Computed values

AlN (P63mc), cleavage through a sheet of interstitial Ni in the (10-10) plane, wurtzite structure, 1.62 Ni per nm² or 1 per 4 primitive cells of the plane, neutral cell, cut between atomic planes 1.79 Å apart, with Al and N outermost on both sides
functional: PBEsol on rescaled r2SCAN geometries
remark: not checked against measurements; may be of another magnetic state
change in work of separation per Ni solute atom vs. the undoped crystal, without surface relaxation: -1.36 eV
peak cohesive stress in unrelaxed cleavage, approximated by the stress at r2SCAN's peak-stress opening: 37.1 GPa
relative change in peak traction compared with the pure crystal, estimated at the r2SCAN peak opening: -11.8 %

molybdenum disilicide (I4/mmm, #139), (001) cleavage through a layer of substitutional Ni on Mo sites, C11b structure, Ni sheet of 2.44 nm⁻² or 1 per 4 primitive surface cells, uncharged cell, fracture plane between atomic layers spaced 1.33 Å, Si outermost on each face
functional: PBEsol on rescaled r2SCAN geometries
remark: not checked against measurements
change in work of separation per Ni solute atom vs. the undoped crystal, without surface relaxation: -1.61 eV
peak cohesive stress in unrelaxed cleavage, approximated by the stress at r2SCAN's peak-stress opening: 32.2 GPa
relative change in peak traction compared with the pure crystal, estimated at the r2SCAN peak opening: -10.3 %